First-principles data

compound  case  method  remark  result
aqueous-phase reaction in which H<sub>2</sub>O<sub>2</sub> oxidizes the Si-H bond of a SiH<sub>2</sub>(GeH<sub>3</sub>)-H cluster used to model SiGe  stepwise oxidation mechanism, 3 additional explicit waters, etchant concentration 1 mol/L  ωB97M-V/C-PCM//B3LYP-D4  this method missed its lab check; the change with temperature is unreliable  log10 of the Eyring rate constant per bond (s⁻¹) at 80 °C and 1 M etchant -9.0
low quartz (silica)  O<sub>i</sub>, μ<sub>tot</sub>(q = -1) = 1 μB, μ<sub>tot</sub>(q = -2) = 0 μB, q = -2 in a metastable atomic configuration  HSE06 + one-dimensional multiphonon theory  the repulsion is overstated; depends on where the coupling is taken; such values missed their lab check badly, and real capture can be far faster  electron trapping cross-section at 300 K, direct multiphonon mechanism, trap charge -1 before capture 6.7e-20 cm²; electron trapping cross-section at 150 K, direct multiphonon mechanism, trap charge -1 before capture 1.5e-21 cm²; electron trapping cross-section at 450 K, direct multiphonon mechanism, trap charge -1 before capture 4.6e-19 cm²; C<sub>n</sub> (300 K, direct multiphonon capture, defect charge q = -1 before capture) 1.1e-12 cm³/s; activation energy of the electron capture cross-section near 300 K, charge state -1 0.13 eV
bixbyite indium oxide  V<sub>In</sub>, charge -2, spin 1/2, on the In site with 6 O at a mean 2.19 Å, about C1 symmetry, nucleus: In with 6 O at 2.09 to 2.28 Å, 4.91 Å from the atom with the most spin  PBEsol on HSE06 geometries  this charge is never the stable one; the isotropic part lacks core polarization  A<sub>iso</sub>(¹¹⁵In) -45.7 MHz; ¹¹⁵In anisotropic HF coupling A<sub>aniso</sub> (A∥ = A<sub>iso</sub> + 2A_aniso) 1.18 MHz
a-InGaZnO<sub>4</sub> (cooling rate 3 K/ps)  O atom (bonded to 2 In and 1 Ga; to 1 In and 1 Ga without the defect; 3.40 Å from the defect) at an O vacancy holding one H (charge -1; as H on metal; the missing O was bonded to 2 In, 1 Ga and 1 Zn; nearest metals Zn at 1.7 Å, Ga at 1.7 Å, In at 2.0 Å, In at 2.3 Å and Zn at 3.2 Å)  r2SCAN  such values missed their lab check; a learned potential made the glass; it may ionize in a larger cell; metals trap two of the electrons, and in HSE06 such forms are almost never as stable as charge +1  electric quadrupole coupling constant C_Q of the O-17 nucleus 4.57 MHz; electric-field-gradient (EFG) asymmetry η 0.43
unsupported 6-cation-layer ZrO<sub>2</sub> (100) slab cleaved from the centrosymmetric orthorhombic Pbcn phase  indexed using lattice constants 5.0 × 5.6 × 5.2 Å, uncoated, variable-cell relaxation in plane, as-cut area basis  one-shot HSE06 on r2SCAN+rVV10 orbitals and geometries  not checked against measurements; the Pbcn crystal isn't quite a minimum; the film left that phase as it relaxed, and what it became depends on the search  surface excess energy per unit area relative to the parent crystal, averaged over both sides 1.511 J m-2; total energy relative to the bulk m-phase (P21/c) 565.9 meV per cation
interstitial H in amorphous In-Ga oxide (In:Ga = 1:1)  180-atom sample no. 6, Fermi level at the conduction band minimum, against ½H2  r2SCAN  a learned potential made the glass; the activation energy is too high, to judge by measurements  E<sub>f</sub> + E<sub>m</sub> (lowest formation energy, long-range migration barrier), q = +1 0.30 eV
gaseous tetrakis(ethylmethylamido)titanium (Ti(NEtMe)4)  C atom (bonded to 3 H and N; one of 4 alike), one molecule in free space  r2SCAN on r2SCAN+rVV10 geometries  -  ground-state q<sub>Bader</sub>(C) 0.41 e; Bader charge of C with the core hole (hole charge included) -0.72 e; peak-to-peak variation of the initial-state carbon 1s shift among like atoms 0.22 eV
β-silicon carbide  V<sub>C</sub>, 3C polytype, charge +1, spin 1/2, about Cs symmetry, nucleus: C with 4 Si at 1.86 to 1.89 Å, 1.86 Å from the atom with the most spin, mean of 4 alike  r2SCAN on HSE06 geometries  in a test radical the isotropic part was over 25% off the all-electron value  isotropic ¹³C hyperfine coupling constant 19.6 MHz; axial component b of the carbon-13 hyperfine tensor (A∥ = a + 2b) 3.13 MHz
amorphous In-Ga-Zn oxide (In:Ga:Zn = 3:1:2)  O atom (bonded to 4 In; 3.05 Å from the defect) at interstitial H (charge -1; as H on metal; nearest metals In at 1.8 Å, In at 2.1 Å, Zn at 2.6 Å, Ga at 3.1 Å and In at 3.2 Å)  r2SCAN  not checked against measurements; a learned potential made the glass; usually not the lowest form at this charge; without the cell's charged background, about 0.2 eV higher per unit of positive charge; with the core hole its sign may differ  O 1s binding energy shift without final-state effects, relative to the O average in the defect-free film 0.29 eV; initial-state oxygen 1s core-electron binding energy minus that of the same atom without the defect -0.11 eV
W(110) (clean surface)  F atom (bonded to 3 W of the surface; one of 2 alike) of reacted NF3 (split into N (on W) and 3 × F (on W)), surface concentration Γ = 0.88 nm⁻²  r2SCAN ΔSCF on r2SCAN+rVV10 geometries  its lab check passed, but had no case like this; other products may be lower  F 1s core-level binding energy relative to E<sub>F</sub> (calibrated against one experimental peak) 685.02 eV
gas-phase dissociation BH3(py) → BH2(py) + H  py: pyridine  PBE0-D3(BJ)//ωB97X-D3(BJ)  not checked against measurements  dissociation energy at 0 K 2.84 eV
EI fragmentation AlH<sub>2</sub>(NH<sub>2</sub>) + e⁻ → [NH<sub>2</sub>]⁺ + AlH<sub>2</sub> + 2e⁻ (gas phase)  -  r2SCAN-D4//ωB97X-D3(BJ)  not checked against measurements  thermodynamic threshold energy at 0 K 15.50 eV